DFT results

| Compound | Symmetry | Case | Method | Remark | Result |
|---|---|---|---|---|---|
| Ga2NbZr3C2 | P3m1, #156 | neutral Va_Ga (next to 6 Ga, 3 Nb and 3 Zr), 32-atom cell, chemical potentials of the pure elements | DFT-PBEsol | - | formation energy 3.0 eV |
| ordered CdTe0.5Se0.5 | Pmc2_1, #26 | - | DFT-HSE06 | - | volume 32 Å³ per atom |
| GaMg2Ba2 | C2/c, #15 | neutral Ga_Mg, 40-atom cell, chemical potentials of the pure elements | DFT-HSE06 | doubtful: it includes the strain energy of another functional's geometry | formation energy -0.6 eV |
| AuCuRb10O4Te2 | I4/mmm, #139 | - | GW (G0W0 from r²SCAN) | - | theoretical band gap 2.1 eV |
| AlZnLa | C2/m, #12 | neutral Zn_Al, 24-atom supercell | DFT-HSE06 | - | density of states within about 0.4 eV of the Fermi level 0.375 states/eV per atom |
| Ni3Pd5 | P4/mmm, #123 | Ag_Ni (site 1 of 2), doped with 16.7% silver | DFT (LDA) | - | density of states within about 0.4 eV of the Fermi level 1.524 states/eV per atom; spin polarisation near the Fermi level -39.06 %; net spin moment of the cell 6.397 μB; largest spin moment on one atom 0.778 μB |
| Co8ZrSc3 | R3m, #160 | neutral Va_Sc (next to 12 Co, 3 Sc and 1 Zr), 36-atom supercell | DFT-r2SCAN | - | mean outward shift of the defect site's first shell of neighbours -0.057 Å; largest shift of a host atom 0.426 Å |
| GaIn2Sc3N6 | Pm, #6 | Cd_Sc (site 3 of 3), site fraction 1/12 | DFT-HSE06 | - | theoretical widest gap near the Fermi level 1.699 eV; theoretical gap between filled and empty levels 0.000 eV; net spin moment of the cell 1 μB; largest spin moment on one atom 0.179 μB |
| Mo2GaC | - | (10-10) film, about 8 Å thick, with Al for the outermost Ga | DFT-HSE06 | - | work function 4.2 eV |
| LaY2Sc2 | - | (101) film, about 12 Å thick (on the ordered crystal's own axes), with Zr for the outermost Sc | DFT-PBEsol | - | work function 3.1 eV |
| ZnBa2O3 | C2/c, #15 | Sb_Zn, site fraction 1/4 | DFT-r2SCAN | doubtful: a missing or small moment may come from starting with too little spin, or none | theoretical gap between filled and empty levels 0.000 eV |
| Sc6Sn2O | Fm-3m | (111) surface, 20.5 Å film | DFT-r2SCAN | - | theoretical band gap 0.0 eV |
| Ga4AuAgPt2 | Pm, #6 | - | SevenNet-l3i5 (machine-learned potential) | - | volume 18 Å³ per atom |
| Sn3Ge5Si4 | Pm, #6 | B_Si (next to 3 Ge and 1 Si), doped with 12.5% boron | DFT-r2SCAN | - | density of states within about 0.4 eV of the Fermi level 0.125 states/eV per atom |
| Hf2S3Se | P21/m | - | HSE06+D3 | - | mean spacing of the layers 6.133 Å |
| Cu2MgCa2 | P-3m1, #164 | neutral Va_Cu, 30-atom cell, chemical potentials of the pure elements | r²SCAN+rVV10 | doubtful | formation energy 0.0 eV |
| AgNiLaSi2 | P4/nmm, #129 | (100) facet, film 4.2 angstroms in thickness | PET-OMat-S (machine-learned potential) | - | surface energy 1.2 J/m² |
| Zn6Zr5Y | Immm, #71 | (001) facet, film 14.1 angstroms in thickness | WC | - | density of states within about 0.2 eV of the Fermi level 0.891 states/eV per atom |
| ZnCaBaSe3 | Cmcm, #63 | Na_Ca, site fraction 1/6 | DFT-HSE06 | - | theoretical widest gap near the Fermi level 2.792 eV; theoretical gap between filled and empty levels 0.000 eV |
| Pd3Te2 | Cmcm, #63 | (100) facet, film 7.8 angstroms in thickness | PET-OMat-S (machine-learned potential) | - | surface energy 0.5 J/m² |
| Rh5Si2Ge | Pbam, #55 | - | DFT-r2SCAN | - | density of states within about 0.4 eV of the Fermi level 0.463 states/eV per atom; energy of mixing from Rh5Si3 and Rh5Ge3 in the Pbam structure 21.73 meV/atom |
| SnTa8 | I4/mmm, #139 | (100) facet, film 14.7 angstroms in thickness | DFT-r2SCAN | - | surface energy 3.1 J/m² |
| Tl2Li5 | R-3m, #166 | - | DFT-PBEsol | - | density of states within about 0.4 eV of the Fermi level 0.350 states/eV per atom |
| PtSr3 | P312, #149 | Au_Pt, site fraction 1/6 | DFT-r2SCAN | - | density of states within about 0.4 eV of the Fermi level 0.648 states/eV per atom |
| Sr5Au4Ge | P4/mmm | (110) surface, 10.6 Å film | r²SCAN+SOC | doubtful: it includes the strain energy of another functional's geometry | surface energy 0.6 J/m² |
| CoPS | Pmn2_1, #31 | (110) facet, film 13.3 angstroms in thickness | HISS | - | ionization energy 6.0 eV |
| Ta4Mo3 | R3m | (11-20) surface, 4.5 Å film | EAM (force field) | - | surface energy 2.1 J/m² |
| Zn10YCa | Pmmm, #47 | Li_Zn (site 2 of 5), site fraction 1/20 | DFT-PBEsol | - | density of states within about 0.4 eV of the Fermi level 0.333 states/eV per atom |
| CuNi | R-3m, #166 | (10-11) facet, film 8.5 angstroms in thickness | DFT-r2SCAN | - | work function 4.6 eV |
| LiCa2TcH6 | Fm-3m | neutral O interstitial, 40-atom cell | DFT-HSE06 | - | theoretical widest gap near the Fermi level 2.994 eV; theoretical gap between filled and empty levels 2.994 eV |
| Y2MgF8 | C2/m, #12 | (110) facet, film 11.0 angstroms in thickness | DFT-r2SCAN | - | ionization energy 7.8 eV |
| RhCaN | P4/mmm, #123 | (110) facet, film 10.1 angstroms in thickness | DFT-r2SCAN | - | theoretical band gap 0.0 eV |